Simulation summary

K2HgCl4·H2O in Pbam, (010) surface, ending in KCl2 over K, from the bulk band edges by HSE06 -> conduction band minimum below the vacuum level 2.7 eV
(102)-oriented tetragonal Ba2YCu3O6 surface, O (out of CuO2) termination above Y, from the bulk band edges by r²SCAN -> conduction band minimum below the vacuum level 4.2 eV
Sc3AlO6 in R-3, (21-34) surface, ending in ScO over ScO2, from the bulk band edges by r²SCAN -> conduction band minimum below the vacuum level 1.3 eV
(11-1)-oriented fergusonite HoNbO4 surface, O termination above Ho, from the bulk band edges by HSE06 (remark: 4f levels left out) -> conduction band minimum below the vacuum level 1.4 eV
(10-1)-oriented Gd(NO3)(OH)2 surface in P21, 2 O termination above H, from the bulk band edges by HSE06 -> conduction band minimum below the vacuum level 2.5 eV
(001)-oriented Cu2ZnSiTe2S2 surface in C2, half a layer of Zn termination above Te, from the bulk band edges by HSE06 -> conduction band minimum below the vacuum level 3.8 eV
Ge2SiS4 in P21/c, (110) surface, ending in GeS over S, from the bulk band edges by HSE06 -> conduction band minimum below the vacuum level 3.2 eV
MgV2O5 in Cmcm, (001) surface, ending in O over V, from the bulk band edges by r²SCAN+U -> conduction band minimum below the vacuum level 3.2 eV
(10-10)-oriented Y6ZnGe2S14 surface in P3, S termination above S and Y, from the bulk band edges by HSE06 -> conduction band minimum below the vacuum level 3.5 eV
(011)-oriented La2MoN4 surface in P21/c, N termination above N and LaN, from the bulk band edges by r²SCAN -> conduction band minimum below the vacuum level 1.9 eV
(010)-oriented olivine-type Ca2GeS4 surface, half a layer of Ca termination above S, from the bulk band edges by r²SCAN+rVV10 -> conduction band minimum below the vacuum level 3.0 eV
shimazakiite-4O (Ca2B2O5), (102) surface plane, O (out of CaBO2) termination above Ca (out of CaO), BO, O (out of CaO), CaBO (out of CaBO2) and CaO2, from the bulk band edges by r²SCAN -> conduction band minimum below the vacuum level 0.3 eV
(010)-oriented K6Si2OS6 surface in P21/c, K termination above S and K, from the bulk band edges by r²SCAN+rVV10 -> conduction band minimum below the vacuum level 0.0 eV
(10-17)-oriented ordered Ba0.8Ca0.2S surface in R-3m, half a layer of Ca termination above S, from the bulk band edges by r²SCAN+rVV10 -> conduction band minimum below the vacuum level 2.0 eV
(100)-oriented half-Heusler ScPtSb surface in F-43m, half a layer of Pt termination above ScSb, from the bulk band edges by r²SCAN -> conduction band minimum below the vacuum level 3.3 eV
Zr2Ru3Sb2 in R3m, (01-15) surface, ending in Sb over Ru, from the bulk band edges by r²SCAN -> conduction band minimum below the vacuum level 3.3 eV
(01-12)-oriented Ca9Sn3O2 surface in P-3m1, half a layer of Ca termination above Ca3Sn3O2, from the bulk band edges by HSE06 -> conduction band minimum below the vacuum level 1.6 eV
SrSi7N10 in Pc, (010) surface, ending in N over Sr, 2 Si and 2 N, from the bulk band edges by HSE06 -> conduction band minimum below the vacuum level 0.6 eV
(001)-oriented Sr2P6O17 surface in P21, O termination above PO3 (out of PO4), half a layer of P, O (out of PO4) and Sr, from the bulk band edges by r²SCAN -> conduction band minimum below the vacuum level 1.7 eV
(010)-oriented CaLaCrWO6 surface in Pc, 2 O termination above Ca, from the bulk band edges by HSE06 -> conduction band minimum below the vacuum level 2.6 eV
(110)-oriented NiTi2O5 surface in Cmcm, 2 O termination above O, from the bulk band edges by r²SCAN+U -> conduction band minimum below the vacuum level 4.0 eV
BaPdF5 in C2/c, (10-2) surface, ending in 2 F over BaPdF, from the bulk band edges by HSE06 -> conduction band minimum below the vacuum level 4.4 eV
(001)-oriented AgInAl4Te8 surface in C2, half a layer of Te termination above Te and AgAl, from the bulk band edges by HSE06 -> conduction band minimum below the vacuum level 4.9 eV
Ag4Bi2O5 in Pnna, (001) surface, ending in Bi2O2 over Ag (out of AgO), O (out of AgO) and 2 O, from the bulk band edges by r²SCAN -> conduction band minimum below the vacuum level 2.5 eV